Computed values

4H-silicon carbide [P6$_3$mc], interstitial Fe, 4H polytype, -2 charge state, defect concentration 1×10²⁰ cm⁻³, free-carrier scattering neglected, directionally averaged by r2SCAN + T-matrix and Boltzmann transport (remark: this method missed its lab check on dopants that give free carriers; the defect's scattering is probably a little low) -> lattice thermal conductivity at 300 K (free paths limited by boundaries to 20 nm) 24.1 W/(m K), lattice thermal conductivity at 300 K (free paths limited by boundaries to 100 nm) 50.0 W/(m K), lattice thermal conductivity at 300 K (free paths limited by boundaries to 1000 nm) 91.7 W/(m K)
cubic aluminum arsenide, interstitial H, 1×10²⁰ cm⁻³ of defects in the -1 charge state, neglecting phonon-carrier scattering by HSE06 (partly with r2SCAN force constants) + T-matrix and Boltzmann transport (remark: the same calculation in r2SCAN missed its lab check on dopants that give free carriers; the defect's scattering is probably a little low) -> lattice thermal conductivity at 300 K (free paths limited by boundaries to 20 nm) 6.98 W/(m K), lattice thermal conductivity at 300 K (free paths limited by boundaries to 100 nm) 14.5 W/(m K), lattice thermal conductivity at 300 K (free paths limited by boundaries to 1000 nm) 26.7 W/(m K)
zinc blende boron phosphide [F$\bar{4}$3m], S-for-P substitution, 1×10²⁰ cm⁻³ of defects in the +1 charge state, neglecting phonon-carrier scattering by PBEsol (partly with r2SCAN force constants) + T-matrix and Boltzmann transport (remark: the same calculation in r2SCAN missed its lab check on dopants that give free carriers) -> lattice thermal conductivity at 300 K (with only the defect's mass change) 494 W/(m K), lattice thermal conductivity at 300 K (with only the defect's force-constant change) 477 W/(m K)
cubic carbon (C) [Fd$\bar{3}$m], In substitutional, 1 × 10^20 defects per cm^3, each with charge +1 and 2 unpaired electrons, no phonon scattering by free carriers by HSE06 (partly with r2SCAN force constants) + T-matrix and Boltzmann transport (remark: the same calculation in r2SCAN missed its lab check on dopants that give free carriers; leaves out scattering by the defect's spin or reorientation; rough, as its spin state depends on the k-points) -> lattice thermal conductivity at 300 K (free paths limited by boundaries to 20 nm) 59.0 W/(m K), lattice thermal conductivity at 300 K (free paths limited by boundaries to 100 nm) 142 W/(m K), lattice thermal conductivity at 300 K (free paths limited by boundaries to 1000 nm) 232 W/(m K)
rutile SnO2 [P42/mnm], P on O's site, charge +5, P relaxed off the site, like an interstitial beside a vacancy, no free-carrier scattering, 1e20 defects/cm³, averaged over directions by r2SCAN + T-matrix and Boltzmann transport (remark: this method missed its lab check on dopants that give free carriers; its structure depends on the supercell's size) -> lattice thermal conductivity at 300 K (with only the defect's mass change) 46.1 W/(m K)
3C-gallium phosphide, C-for-P substitution, q = -1, without phonon-carrier scattering by PBEsol (partly with r2SCAN force constants) + T-matrix and Boltzmann transport (remark: the same calculation in r2SCAN missed its lab check on dopants that give free carriers; the defect's scattering is probably a little low) -> lattice thermal conductivity at 300 K (1e17 defects/cm³) 96.9 W/(m K), lattice thermal conductivity at 300 K (1e18 defects/cm³) 96.5 W/(m K), lattice thermal conductivity at 300 K (1e19 defects/cm³) 92.7 W/(m K), lattice thermal conductivity at 300 K (1e20 defects/cm³) 70.8 W/(m K), lattice thermal conductivity at 300 K (1e21 defects/cm³) 34.7 W/(m K)
zinc-blende GeSi [F-43m], P on Si's site, ordered model, charge +1, no free-carrier scattering, 1e20 defects/cm³ by HSE06 (partly with r2SCAN force constants) + T-matrix and Boltzmann transport (remark: the same calculation in r2SCAN missed its lab check on dopants that give free carriers; the real, disordered material conducts heat much less well) -> lattice thermal conductivity at 300 K (free paths limited by boundaries to 20 nm) 10.2 W/(m K), lattice thermal conductivity at 300 K (free paths limited by boundaries to 100 nm) 27.8 W/(m K), lattice thermal conductivity at 300 K (free paths limited by boundaries to 1000 nm) 67.2 W/(m K)
α-alumina, Cu-for-Al substitution, charge state -2, off-center Cu, phonon-carrier scattering neglected, directionally averaged by PBEsol (partly with r2SCAN force constants) + T-matrix and Boltzmann transport (remark: the same calculation in r2SCAN missed its lab check on dopants that give free carriers; the defect's scattering is probably a little low; may not be converged in the phonon mesh) -> lattice thermal conductivity at 300 K (1e17 defects/cm³) 36.4 W/(m K), lattice thermal conductivity at 300 K (1e18 defects/cm³) 36.2 W/(m K), lattice thermal conductivity at 300 K (1e19 defects/cm³) 34.5 W/(m K), lattice thermal conductivity at 300 K (1e20 defects/cm³) 26.2 W/(m K), lattice thermal conductivity at 300 K (1e21 defects/cm³) 12.5 W/(m K)